Compound & Case & Method & Remark & Result \\
\hline
amorphous SiO2 with 1.4 free OH per nm² & etch step (*O)SiF3 + HF(g) + HF(g) → *OH + HF(g) + SiF4(g) (HF breaking the last Si-O back bond, with a second HF as the proton's relay; once the site has reacted with 2 HF), at the Si that starts bonded to F at 1.56, F at 1.57, F at 1.58 and O at 1.59 Å, whose 1.59 Å bond breaks, 1.45 nm² cell & r²SCAN+rVV10 & not checked against measurements; one patch of a glass that a learned potential made; one site of one small amorphous model; the surface is metastable, as it has a lower form & co-adsorption energy of the two reactant molecules (negative if bound) -1.25 eV; overall reaction energy (isolated reactants to isolated products) 0.05 eV; ΔE (separated reactants → adsorbed products) -0.96 eV; E(both gaseous products desorbed) − E(both adsorbed) 1.01 eV \\
a-Si$_3$N$_4$ with 4.3 NH$_2$/nm² and 4.3 NH/nm² & etch step (*N)SiF3 + HF(g) + HF(g) → *NH + HF(g) + SiF4(g) (HF breaking the last Si-N back bond, with a second HF as the proton's relay; once the site has reacted with 2 HF), initial d(Si-F) = 1.57, 1.58, 1.59 Å and d(Si-N) = 1.68 Å at the reacting Si, 1.68 Å bond broken, cell area 1.16 nm² & HSE06-D3(BJ)//r²SCAN+rVV10 & not checked against measurements; a proton is already shared or passed in the adsorbed state; one patch of a glass that a learned potential made; one site of one small amorphous model; the reference surface relaxed to a lower form; the surface is metastable, as it has a lower form & co-adsorption energy of the two reactant molecules (negative if bound) -1.65 eV \\
amorphous Si2N2O with 1.7 NH2, 3.4 OH and 3.4 NH per nm² & etch step (*N)(*O)2Si(NH2) + HF(g) + HF(g) → (*O)2SiF(NH2) + *NH + HF(g) (HF breaking the Si-N back bond, with a second HF as the proton's relay), at the Si that starts bonded to O at 1.63, O at 1.64, N at 1.71 and N at 1.72 Å, whose 1.72 Å bond breaks, 1.18 nm² cell & rev-vdW-DF2//r²SCAN+rVV10 & not checked against measurements; one patch of a glass that a learned potential made; one site of one small amorphous model; the surface is metastable, as it has a lower form & co-adsorption energy of the two reactant molecules (negative if bound) -1.72 eV; energy of the separated products relative to the separated reactants for the best site found -0.53 eV \\